DFT results

clean β-Si$_3$N$_4$(10$\bar{1}$0) surface, surface N atom (bonded to 2 Si, and to B of the adsorbate; level with the adsorbate-free surface's top heavy atom) beside reacted BCl3 (split into BCl2 (on N) and Cl (on Si)), 0.76 nm⁻² coverage by PBEsol ΔSCF on r2SCAN+rVV10 geometries (remark: its lab check passed, but had no case like this; other products may be lower) → N 1s binding energy (referenced to the vacuum level of the adsorbate-free surface, calibrated to one measured line) 403.74 eV, nitrogen 1s core-electron binding energy shift (ΔCEBE) from the same level in the substrate 0.08 eV
am-HfO$_2$ with a surface OH concentration of 6.7 per nm², N atom (bonded to 2 C and Si) of intact adsorbed SiH2(NMe2)2, 0.84 nm⁻² coverage by HSE06 ΔSCF on r2SCAN+rVV10 geometries (remark: its lab check passed, but had no case like this; one small patch, and a learned potential made the glass) → N 1s binding energy (referenced to the vacuum level of the adsorbate-free surface, calibrated to one measured line) 403.41 eV